Simulation summary

RPBE//r2SCAN+rVV10 predicts that the etch step (*O)3SiF + HCl(g) → (*O)2SiClF + *OH (HCl breaking the Si-O back bond) on α-cristobalite SiO2(101) with 4.9 single silanols per nm² (1.63 nm² cell) (remark: r2SCAN+rVV10 missed its lab check on barriers) has a forward activation barrier starting from the adsorbed reactant of 1.62 eV, a transition-state energy vs. reactants at infinite separation of 1.45 eV and an activation barrier in the reverse direction of 0.06 eV.

RPBE//r2SCAN+rVV10 predicts that the reaction O-H* + MoO2Br2 → O-MoOBr2(OH)* on TiN(111), with a full layer of O in the places of the next N, and H on one O in three (0.93 nm² cell) (remark: r2SCAN+rVV10 missed its lab check on barriers; crowded by its periodic images; the adsorbed molecule is an ion) has an ETS − EIS, with the adsorbed state as initial state (IS) of 0.17 eV.

r2SCAN+rVV10 gives the reaction GeH4(g) → GeH3* + H* (dissociative adsorption) at the two atoms of one dimer (bare Ge and bare Ge) on clean Ge(001)-2×1 with −1.5% in-plane biaxial strain (2.48 nm² cell) (remark: this method missed its lab check on barriers) a surface reaction barrier from the adsorbed reactant, E_act of 0.65 eV, a saddle-point energy relative to the separated reactants of 0.26 eV, a ΔE‡_rev of 1.92 eV and an overall energy barrier (largest rise from any state to a later one) of 0.65 eV.

HSE06-D3(BJ)//r2SCAN+rVV10 predicts that the reaction SiH2* → SiH* + H* (decomposition of an adsorbed fragment; the group's H moves to a surface Si atom that is bonded to its site) bridging neighbouring atoms of two dimers in one row (Si and Si) on otherwise clean Si(001)-2×1 under +1.5% in-plane strain (2.44 nm² cell) (remark: r2SCAN+rVV10 missed its lab check on barriers; a bare dimer is flat rather than buckled in some state; a state with two lone dangling bonds may have a lower, spin-polarized form; on this stretched face a flat dimer may be lower) has an energy barrier of 1.08 eV and a ΔE‡_rev of 0.92 eV.

HSE06-D3(BJ)//r2SCAN+rVV10 predicts that the reaction Cl* + H* → HCl(g) (recombinative desorption) at the two atoms of one dimer (Si-Cl and Si-H) on H-terminated Si0.5Ge0.5(001)-(2×1) apart from the reaction site, pseudomorphically strained to Si (−2.0%) (2.36 nm² cell) (remark: r2SCAN+rVV10 missed its lab check on barriers; no saddle was found; one random arrangement of the alloy) has an energy barrier of 2.97 eV.

rev-vdW-DF2//r2SCAN+rVV10 gives the reaction PH3(g) → PH2* + H* (dissociative adsorption; PH2 goes to the Ga atom and H to the P atom) at two bonded surface atoms (bare Ga and bare P) on clean In0.5Ga0.5P(110) (1.36 nm² cell) (remark: r2SCAN+rVV10 missed its lab check on barriers; one random arrangement of the alloy) a surface reaction barrier from the adsorbed reactant, E_act of 1.15 eV, a saddle-point energy relative to the separated reactants of 0.48 eV and a ΔE‡_rev of 1.17 eV.

rev-vdW-DF2//r2SCAN+rVV10 predicts that the ligand transfer F* + Al(CH3)3 → CH3* + AlF(CH3)2, which hands CH3 to a top Ga atom (originally bonded to 3 F and 2 O) on surface-fluorinated β-Ga2O3(010), 11.6 F nm⁻² (1.37 nm² cell) (remark: r2SCAN+rVV10 missed its lab check on barriers; a ligand has nearly transferred in the adsorbed state; the saddle may be that of another motion; the surface is metastable, as it has a lower form) has a forward activation barrier starting from the adsorbed reactant of 0.14 eV.

HSE06-D3(BJ)//r2SCAN+rVV10 predicts that the reaction Mo(NMe2)4 → Mo(NMe2)3* + NMe2* (with further changes of bonds; Mo(NMe2)4 = tetrakis(dimethylamido)molybdenum) on Cu2O(100) with 5.6 bridging OH per nm² (a model of copper's native oxide) (1.43 nm² cell) (remark: r2SCAN+rVV10 missed its lab check on barriers; a lower path may exist; its electronic state is in doubt) has an ETS − EIS, with the adsorbed state as initial state (IS) of 0.85 eV and an ETS − E(separated reactants) of -0.40 eV.

optB88-vdW//r2SCAN+rVV10 gives the reaction O-H* + Ru(tmm)(CO)3 → O-Ru(CO)3(tmm·H)* (Ru(tmm)(CO)3 = tricarbonyl(trimethylenemethane)ruthenium) on amorphous Al2O3 with 7.2 OH per 100 Å² of surface (1.11 nm² cell) (remark: r2SCAN+rVV10 missed its lab check on barriers; a lower path may exist; one patch of a glass that a learned potential made; the slab has a lower form) an ETS − EIS, with the adsorbed state as initial state (IS) of 0.96 eV and an ETS − E(separated reactants) of 0.05 eV.

r2SCAN+rVV10 gives the reaction NH2* + aniline → NHPh* + NH3 (surface group's replacement) on amorphous Si2N2O with 1.7 NH2, 3.4 OH and 3.4 NH per nm² (1.18 nm² cell) (remark: not checked against measurements; a higher saddle may lie on the way; its edge-sharing tetrahedra may be unusually reactive; one patch of a glass that a learned potential made) an E(TS) − E(adsorbed reactants) of 1.60 eV, a relative energy of the TS (separated reactants = 0) of 0.73 eV, a ΔE‡_rev (adsorbed products → TS) of 1.38 eV and an overall activation energy (maximum energy increase from any state to any later state, including desorption) of 1.60 eV.

optB88-vdW//r2SCAN+rVV10 gives the reaction HfCp(OMe)3 → Hf(C5H5)(OMe)2* + OMe* (HfCp(OMe)3 = (cyclopentadienyl)trimethoxohafnium) on wurtzite-type CoO(0001) surface with a bridging OH coverage of 5.7 nm⁻² (model of the native oxide of Co) (1.40 nm² cell) (remark: r2SCAN+rVV10 missed its lab check on barriers; includes a rearrangement of the surface; other bonds change too; the saddle may be that of another motion; this method nearly closes the oxide's gap) an ETS − EIS, with the adsorbed state as initial state (IS) of 0.29 eV.

ωB97M-V//r2SCAN+rVV10 gives the ligand transfer F* + SiCl4 → Cl* + SiFCl3, which hands Cl to a top Zn atom (originally bonded to 4 F and 1 O) on fluorinated w-ZnO(10-10) (11.9 F/nm²) (1.34 nm² cell) (remark: r2SCAN+rVV10 missed its lab check on barriers; the surface is metastable, as it has a lower form) a forward activation barrier starting from the adsorbed reactant of 0.60 eV, a transition-state energy vs. reactants at infinite separation of 0.06 eV, a barrier for the reverse step, starting from the adsorbed products of 1.56 eV and an overall energy barrier, desorption included (largest energy rise from any state to any later state) of 0.60 eV.

r2SCAN+rVV10 gives the reaction Si-N + NH3 → Si-NH2 + H-N of one molecule with one Si-N bond in amorphous SiOCN (hydrogen content 11 at.%, cell composition Si40O40N18C10H14) (at one 1.77 Å bond picked as typical, with the attacked Si bonded to 1 O, 2 N and 1 C, and the leaving N to 3 Si at angles of 107° and 122° to the bond) (remark: barely checked against measurements; the glass is a bond-switching model; other bonds change too; probably about 0.2 eV too low, to judge by coupled cluster on molecules; includes the molecule's move from another atom, where it may react more easily; leaves out any barrier to the bond's final parting) an activation energy relative to the molecule's lowest-energy state next to the bond of 1.99 eV.

optB88-vdW//r2SCAN+rVV10 predicts that the reaction O-H* + Ru(tmm)(CO)3 → O-Ru(CO)3(tmm·H)* (Ru(tmm)(CO)3 = tricarbonyl(trimethylenemethane)ruthenium) on amorphous InGaZnO4 with 6.9 OH per 100 Å² of surface (1.16 nm² cell) (remark: r2SCAN+rVV10 missed its lab check on barriers; a lower path may exist; one patch of a glass that a learned potential made; the saddle may be that of another motion; the slab has a lower form) has an ETS − EIS, with the adsorbed state as initial state (IS) of 1.10 eV and an ETS − E(separated reactants) of 0.15 eV.

r2SCAN+rVV10 gives the reaction Hf(OiPr)4 → Hf(OiPr)3* + OiPr* (Hf(OiPr)4 = tetraisopropoxohafnium) on amorphous TiO2 with 4.1 OH per 100 Å² of surface (1.46 nm² cell) (remark: this method missed its lab check on barriers; a lower path may exist; one patch of a glass that a learned potential made) an ETS − EIS, with the adsorbed state as initial state (IS) of 0.85 eV and an ETS − E(separated reactants) of -2.18 eV.

rev-vdW-DF2//r2SCAN+rVV10 gives the reaction B2H6(g) → BH3* + BH3(g) (dissociative adsorption; one BH3 stays on the Ga atom) at the two atoms of one dimer (bare Si and bare Ga) on otherwise H-covered Si(001)-2×1 (2.36 nm² cell) (remark: r2SCAN+rVV10 missed its lab check on barriers; the products lie above the transition state; the saddle covers only part of the step) a surface reaction barrier from the adsorbed reactant, E_act of 0.36 eV, a saddle-point energy relative to the separated reactants of 0.02 eV and an overall activation energy, largest rise from any state to a later one, with desorption included of 0.75 eV.